r²SCAN run on Mg2TeS (No. 122) finished: electronic permittivity by r2SCAN = 4.52
Boltzmann equation in the hybrid HSE06, with W's mass set to 96 run on Al2WO6 (No. 136), temperature: 300, grain: 20, mass of: W, mass: 96.0 finished: share of the lattice thermal conductivity that is tunnelling between modes at 300 K by the Boltzmann equation in HSE06, with one element's mass changed = 4.51 %, share of the heat-carrying phonons' scattering that is by four-phonon collisions at 300 K by the Boltzmann equation in HSE06, with one element's mass changed = 4.0 %, free path beyond which half of the heat is carried at 300 K by the Boltzmann equation in HSE06, with one element's mass changed = 37.9 nm, lattice thermal conductivity along a at 300 K by the Boltzmann equation in HSE06, with one element's mass changed = 15.25 W/(m K), lattice thermal conductivity along b at 300 K by the Boltzmann equation in HSE06, with one element's mass changed = 15.25 W/(m K), lattice thermal conductivity along c at 300 K by the Boltzmann equation in HSE06, with one element's mass changed = 13.08 W/(m K)
Meep, on r²SCAN run on ZnTi3N2 (P63/mmc) finished: wire-grid extinction ratio at 365 nm = 20.4 dB, wire-grid transmittance at 365 nm = 64 %
r²SCAN+rVV10 run on La2Te (No. 62) (remark: the magnetic order is undecided) finished: largest atomic moment = 0.24 μB, magnetisation = 0.00 T, size of the spin polarisation at Fermi level = 0.00 %, lead of parallel spins over the best other order = -2 meV per magnetic atom
r²SCAN run on Ti4ON (No. 10), (101) facet finished: surface energy = 2.24 J/m2
r²SCAN run on Th6NiC4 (No. 63) finished: energy of formation = -0.39 eV/atom
Meep, on r²SCAN run on Cu3Au-type MnPd3 finished: wire-grid extinction ratio at 193 nm = 9.0 dB, wire-grid transmittance at 193 nm = 23 %
Meep, on r²SCAN with the gap of HSE06 run on BiMgO3 (No. 14) finished: wire-grid extinction ratio at 193 nm = 37.0 dB, wire-grid transmittance at 193 nm = 26 %
HSE06 run on Cs2NbF6 (P-3m1) finished: calculated least direct gap = 2.42 eV
r²SCAN+rVV10, for the best-conducting or the mean polarisation run on Y3Bi2Te (Immm), wavelength: 1310, thickness: 10 finished: energy of the lowest plasmon for the best-conducting or the mean polarisation = 1.02 eV
HSE06 with spin-orbit coupling run on Ga5As3Te3 (No. 7) finished: excess of the least direct gap over the band gap with spin-orbit coupling in HSE06 = 0.00 eV
r²SCAN+rVV10 run on TbAg3Te3 (R-3) finished: energy of formation = -0.65 eV/atom
DD-r²SCANH run on defect zinc-blende Si3P4 finished: excess of the least direct gap over the band gap by DD-r2SCANH = 0.09 eV
r²SCAN with the coupling to phonons run on TbPdCu4 (No. 187), spin-orbit: if heavy finished: Sommerfeld coefficient γ in r2SCAN, with any correction for spin-orbit coupling = 9.30 mJ/(mol K²)
r²SCAN run on V2Mn3Al (P-3m1), (01-12) surface finished: surface energy = 2.12 J/m2
r²SCAN run on Li3AsO4 (No. 31), (010) facet finished: surface energy = 0.54 J/m2